Calculated properties

1. bare W(110) surface, reaction C8H20NSi* → CH2* + C7H18NSi* at a full inhibitor layer of (tert-butyl)(dimethylamino)dimethylsilane (bound by SiMe2(tBu)(NMe2) → SiC8H20N* + ½ H2; 2.0 per nm²), 1.48 nm² periodic slab model: r²SCAN+rVV10 (remark: this method missed its lab check on layers' densities and losses) ΔE‡ 0.39 eV
2. non-crystalline HfO2 with 6.7 surface OH groups per square nanometer, reaction O-H* + HfCl4 → O-HfCl3* + HCl at a full inhibitor layer of aniline (bound by aniline + OH* → C6H6N* + H2O; 4.2 per nm²), less one molecule per cell,, supercell area 1.19 nm², p_gas = 10 Pa: transition-state theory on optB88-vdW//r²SCAN+rVV10 (remark: not checked against measurements; from a constrained structure, not a true saddle; one patch of a glass that a learned potential made; the top may be a constrained point on the way into the layer; with estimated vibrations) log10 of the net rate per site in s⁻¹ at 150 °C, ignoring competing reactions 4.1, log10 of the net rate per site in s⁻¹ at 250 °C, ignoring competing reactions 3.7, log10 of the net rate per site in s⁻¹ at 350 °C, ignoring competing reactions 3.1
3. non-crystalline SiO2 with 4.1 surface OH groups per square nanometer, reaction O-H* + SiH2I2 → O-SiHI2* + H2 at a full inhibitor layer of (dimethylamino)trimethylsilane (bound by SiMe3(NMe2) + H* → SiC3H9* + C2H7N; 2.8 per nm²), supercell area 1.45 nm², p_gas = 10 Pa: transition-state theory on r²SCAN+rVV10 (remark: not checked against measurements; one patch of a glass that a learned potential made; the slab has a lower form; with estimated vibrations) log10 of the net rate per site in s⁻¹ at 250 °C, ignoring competing reactions -18.5, log10 of the net rate per site in s⁻¹ at 400 °C, ignoring competing reactions -14.6, log10 of the net rate per site in s⁻¹ at 550 °C, ignoring competing reactions -12.1
4. clean TiN(100) surface, H2 adsorbed on a full inhibitor layer of octylphosphonic acid (bound by OctPO3H2 → PC8H18O3* + ½ H2; 5.0 per nm²), 1.78 nm² periodic slab model: r²SCAN+rVV10 Δμz of the cell on adsorption, with z along the outward normal and positive meaning positive end outward 0.01 e Å, Φ(with adsorbate) − Φ(without adsorbate) -0.01 eV, vibrational zero-point term in the adsorption energy 0.14 eV, entropy change upon adsorption within the harmonic approximation, T = 250 °C, p = 1 bar -112 J/(mol K)
5. bare Cu(111), reaction [C3H7O]* + Hf(NMe2)4 → NMe2* + [C3H7O]Hf(NMe2)3 (Hf(NMe2)4 = tetrakis(dimethylamido)hafnium) at a full inhibitor layer of isopropanol (bound by iPrOH → C3H7O* + ½ H2; 3.4 per nm²), less one molecule per cell,, 1.48 nm² cell: rev-vdW-DF2//r²SCAN+rVV10 (remark: not checked against measurements; from a constrained structure, not a true saddle; the products lie above the transition state; the top may be a constrained point on the way into the layer) TS energy relative to separated reactants 0.06 eV
6. bare Ru(0001) surface, reaction C8H17S* → C8H17* + S* at a full inhibitor layer of 1-octanethiol (bound by OctSH → C8H17S* + ½ H2; 5.7 per nm²), 1.57 nm² periodic slab model: transition-state theory on r²SCAN+rVV10 (remark: this method missed its lab check on layers' densities and losses; with estimated vibrations) Arrhenius parameter Ea for the forward rate constant at 250 °C 0.76 eV, log10 of the forward-reaction A-factor (in 1/s) at 250 °C 13.3, log10 of the forward reaction rate constant in s⁻¹, T = 250 °C 6.0, log₁₀ of the forward reaction rate per surface site (s⁻¹) at 250 °C, back reaction ignored 6.0
7. bare amorphous Al2O3, reaction [C6H5N]H* + Ru(EtCp)2 → [C6H5N]Ru(EtCp)* + EtCpH (Ru(EtCp)2 = bis(ethylcyclopentadienyl)ruthenium) at a full inhibitor layer of aniline (bound by aniline → C6H6N* + H*; 2.7 per nm²), 1.11 nm² cell, gas at 10 Pa: transition-state theory on optB88-vdW//r²SCAN+rVV10 (remark: not checked against measurements; an unconfirmed saddle; one patch of a glass that a learned potential made; the separated products may be too high; with estimated vibrations) log10 of the net rate per site in s⁻¹ at 150 °C, ignoring competing reactions -30.4, log10 of the net rate per site in s⁻¹ at 250 °C, ignoring competing reactions -22.1, log10 of the net rate per site in s⁻¹ at 350 °C, ignoring competing reactions -18.0